DFT results

| compound | space group | case | method | remark | result |
|---|---|---|---|---|---|
| GeSi6C | P3m1 | +1.5% biaxial strain in the (0001) plane | PET-MAD-S 1.6 (machine-learned potential) | - | strain-induced change in total energy 5.219 meV atom⁻¹; mean biaxial stress (tension positive) 3.049 GPa |
| BeMgGeTe4 | I-4 | - | DFT-PBEsol | doubtful | mean electronic dielectric constant ε∞ 10.56; directionally averaged long-wavelength refractive index 3.250 |
| Cr2Ni3AuPd2 | Fmmm | - | SevenNet-0 (machine-learned potential) | - | K0 170 GPa |
| Co2GeS4 | I-42m | - | DFT (r2SCAN) | - | G_VRH 28.44 GPa; polycrystalline Young's modulus (Hill) 70.78 GPa; largest local spin magnetic moment μ_spin 2.242 Bohr magnetons; Poisson's ratio (Hill) 0.244; longitudinal sound speed in the polycrystalline material 4.734 km s⁻¹ |
| PbP | P-3m1 | - | r2SCAN+D3(BJ) | - | electronic density of states near the Fermi level (within about 0.2 eV) 0.527 states/eV per atom; mean carrier speed at the Fermi energy 7.764 10⁵ m/s |
| NaLiAg2HfS4 | P-42m | - | DFT (r2SCAN) | - | formation energy from the elements -1.12 eV per atom |
| PdCo8 | I4/mmm | - | HSEsol | doubtful: the cells may be in different spin or electronic states, so their differences needn't come from the stated change | magnetic moment per atom 1.76 μ_B/atom |
| HfZr2 | P6/mmm | -0.5% biaxial strain in the (0001) plane | rev-vdW-DF2 | - | lowest zone-centre optic mode frequency (negative when imaginary) 87.43 cm^-1 |
| TiPtNiZn | I-4m2 | -2.25% uniaxial strain along [100], other dimensions held | hybrid DFT (HSE06) | - | lowest zone-centre optic mode frequency (negative when imaginary) 148.1 cm^-1 |
| Fe8Ga | I4/mmm | - | PET-OMat-S (machine-learned potential) | - | formation energy from the elements -0.04 eV per atom |
| CdSnSe | P3m1 | - | AM05 | - | average volume per atom 24.8 Å³ per atom |
| Ti2Ta3 | R-3m | - | SevenNet-0 (machine-learned potential) | - | average volume per atom 17.9 Å³ per atom |